Formula; Space group; Case; Functional; Work function [eV]
RuPdGa2 (1 1 0) surface; P4/mmm; 6.5 Å film; HSEsol; 4.83